r²SCAN+rVV10 gives the (010) face of CaYCu in No. 63 a surface energy of 0.52 J/m2.
DFT-r2SCAN predicts that TmNb$_2$Fe$_9$ in No. 166 (remark: 4f moments left out) has a largest atomic moment of 2.67 μB, a magnetisation of 1.28 T, a size of the spin polarisation at Fermi level of 11 % and a lead of parallel spins over the best other order of 34 meV per magnetic atom.
DFT-r2SCAN predicts that ErNbO4 in C2/c has a static dielectric constant of 19.4. As measured, it has a static permittivity of 16.6 (ceramic, at microwave frequency).
DFT-r2SCAN gives the (110) face of ZrFeCo in No. 74 a work function of 3.79 eV.